Computed values

[r²SCAN] Si0.5Ge0.5(100)-(2×1) with one H on each dimer atom, then O added at 1.6 per nm², recoil ejection of SiH from the surface, SiH kicked as a whole normal to and out of the surface, 2 Si-Ge and 1 Si-O bonds to the surface, Si lying 1.36 Å below the top atom, 1.22 nm² lateral cell, 0 K (remark: Bader's method divides the host's own bonds unreliably): q(Si) of the kicked atom (Bader partitioning, before recoil) = 1.71 e, average net atomic charge (Bader) per Ge atom bonded to it before the recoil is applied = 0.00 e
[r²SCAN] Si(110), with one H on each top Si atom, then modified (added H: 6.4 per nm²), recoil ejection of SiH3 from the surface, kick along the outward normal to the group SiH3 as a whole, which has 1 Si-Si bond to the surface and whose Si lies 1.36 Å below the highest atom, 1.25 nm² cell at 0 K (remark: Bader's method divides the host's own bonds unreliably): q(Si) of the kicked atom (Bader partitioning, before recoil) = 1.92 e, average net atomic charge (Bader) per Si atom bonded to it before the recoil is applied = 1.21 e